According to r²SCAN on r²SCAN+rVV10 geometries, a substrate-free HfO2 film 12 cation layers thick, cut parallel to the (112) plane of the tetragonal P42/nmc crystal (indexed on a 3.6 × 3.6 × 5.2 Å cell, bare, held to its symmetry) (remark: not checked against measurements; keeps its phase only while its symmetry is held) has a specific surface energy (mean of both faces) of 1.84 J/m², an energy with respect to the bulk monoclinic (P21/c) phase of 495.8 meV per cation and a size of the vacuum-level shift from one face to the other of 0.00 eV.

At the PBEsol at r²SCAN's lattice level, a pair made of hydrogen in an interstitial position and interstitial oxygen in bixbyite In2O3 (charge -1, C3 symmetry, local vibrational mode: the 2nd highest of 5, a bend or wag of H across its bond to O, 2-fold degenerate) shows a harmonic vibrational wavenumber of 838 cm-1.

At the ωB97M-V//ωB97X-D3(BJ) level, the gas-phase dissociative electron attachment e⁻ + HfMeF3 → HfF3 + CH3⁻ (remark: not checked against measurements) shows a thermochemical onset at 0 K of 3.45 eV.

According to rev-vdW-DF2, the dissociation of adsorbed SiH3OCH(CH3)2 into adsorbed SiH2OCH(CH3)2 and adsorbed H on the Si-terminated (021) surface of C49-TiSi2 (indexed with a < c < b) (remark: this method missed its lab check; the barrier may be too low, as DFT didn't follow the whole path) has a transition-state energy relative to the adsorbed reactant of 0.16 eV and an apparent activation barrier, referenced to the gas-phase reactant of -0.43 eV.